DFT results

According to AFQMC on cohesion (with the RPA's size correction), NaLiSrS<sub>2</sub> in P3m1 has a cohesive energy by AFQMC of 3.85 eV per atom and a share of the cohesive energy that comes from correlation of 29 %.

At the DFT-r2SCAN level, Co<sub>2</sub>TiGa in I4/mmm shows a density of 7.95 g/cm³, an energy above competing phases of -77 meV/atom, a cohesive energy of 4.75 eV/atom and a states at Fermi level of 0.26 per eV per atom.

According to DFT-r2SCAN, Tc<sub>5</sub>RuSb in P2<sub>1</sub>/m has a volume of 15.7 Å³/atom.

According to DFT-r2SCAN, Ti2GeO2 in P63/m (remark: the magnetic order is undecided) has a largest atomic moment of 0.60 μB, a magnetisation of 0.05 T, a size of the spin polarisation at Fermi level of 41 % and a lead of parallel spins over the best other order of -2 meV per magnetic atom.

At the HSE06+D3 level, CrP2N5 in P-1 shows a largest atomic moment of 3.07 μB, a magnetisation of 0.00 T and a lead of parallel spins over the best other order of -10 meV per magnetic atom.

As measured, Co0.4Fe0.6 (alloy) has a saturation magnetisation of 2.43 T (film, electrodeposited with boron reducer, annealed at 200 C). According to DFT-r2SCAN, Fe<sub>3</sub>Co<sub>2</sub> in I4/mmm has a largest atomic moment of 3.08 μB, a magnetisation of 2.50 T, a size of the spin polarisation at Fermi level of 21 % and a lead of parallel spins over the best other order of 181 meV per magnetic atom.

At the r²SCAN+U level, CoPd2ZrO6 in Cmmm shows a formation energy of -1.64 eV/atom.

According to r²SCAN+U, NiAl<sub>2</sub>O<sub>5</sub> in P-1 has a volume of 8.9 Å³/atom.

At the DFT-r2SCAN level, MnGaB in P2/c (remark: the magnetic order is undecided) shows a largest atomic moment of 2.49 μB, a magnetisation of 0.24 T, a size of the spin polarisation at Fermi level of 20 % and a lead of parallel spins over the best other order of -1 meV per magnetic atom.

At the r²SCAN+rVV10 level, Y2ZnNiSe5 in C2/m shows a largest atomic moment of 1.09 μB, a magnetisation of 0.00 T, a size of the spin polarisation at Fermi level of 0.00 % and a lead of parallel spins over the best other order of -19 meV per magnetic atom.

According to DFT-r2SCAN, BaThZr<sub>2</sub>ON<sub>4</sub> in P4/mmm has a formation energy of -2.05 eV/atom.

At the DFT-r2SCAN level, InMo3F12 in R-3 (remark: the magnetic order is undecided) shows a largest atomic moment of 1.71 μB, a magnetisation of 0.15 T and a lead of parallel spins over the best other order of -27 meV per magnetic atom.

According to r²SCAN+rVV10, ZnGe<sub>2</sub>P<sub>2</sub> in P-4 has a volume of 20.3 Å³/atom.

At the DFT-r2SCAN level, the (11-20) surface of hexagonal BiPO4 in P3121 shows a surface energy of 0.68 J/m2.

At the DFT-r2SCAN level, Ti<sub>5</sub>Mn<sub>4</sub> in I4/mmm (NM calculation) shows a density of 6.24 g/cm³, a cohesive energy of 4.08 eV/atom and a states at Fermi level of 0.961 per eV per atom.

According to r²SCAN+U, Cu<sub>2</sub>Mn(PO<sub>4</sub>)<sub>2</sub> in P1 has a shear modulus of 48 GPa and a Young's modulus of 124 GPa.